Calculated properties

Mg₃ZnO₄ in Pm3̄m, at 15 GPa by DFT (PBEsol) (remark: without LO-TO splitting) → highest zone-center phonon 576 cm⁻¹